First-principles data

| crystal | space group | case | method | result |
|---|---|---|---|---|
| GaGe<sub>2</sub>Sb(110) slab | I-42d | 10.4 Å thick | v2-sregTM | WF 4.47 eV |
| MgHfN2 | I41/amd | Au substituting for Mg, 1 in 8 | DFT (r2SCAN) | unit cell dimension a 4.393 angstrom; c-axis length 9.379 angstrom; mean distance between the dopant and its 6 nearest neighbours 2.395 angstrom; change in cell volume per atom 2.269 % |